Simulation summary

HBr adsorbed on chlorinated rutile TiO₂(110) with 2.6 terminal and 2.6 bridging Cl per nm², not dissociated, surface concentration 0.87E14 cm-2
functional: RPBE-D3//r2SCAN+rVV10
remark: not checked against measurements; depends on the slab's thickness; at best metastable, as a reacted form is lower in r2SCAN+rVV10
binding energy to the surface (negative if bound): -0.43 eV

Si(100)-(2×1), with one H on each dimer atom, C atom (in C3H7Cl2Si; bonded to 2 H, C and Si) of the adsorbed product of the step Si-H* + Si(nPr)Cl3 → Si-Si(nPr)Cl2* + HCl, coverage 0.85 per nm²
functional: r2SCAN ΔSCF on r2SCAN+rVV10 geometries
remark: its lab check passed, but had no case like this; the product may have lower forms
C 1s core-level binding energy (CLBE, from the surface's pre-adsorption vacuum level, aligned to one measured peak): 289.00 eV